formula & system & theory & remark & free-surface segregation energy from a substitutional site in bulk TiSi2 (negative if bound), solute on the TiSi2 fracture surface [eV] \\
\hline
W substituting for Si at the coincidence interface of C54 TiSi2(001) with two sheets of graphene & one solute atom per 0.59 nm², matched at 1:4 surface cells, rotated by 0.1°, graphene strained by -2.8% and -3.4%, with a the shortest axis and c the longest & r2SCAN+rVV10 & not checked against measurements; an idealized interface, with no sites tried inside the graphene; may depend strongly on the coverage; the fracture surfaces are metastable & -1.98 \\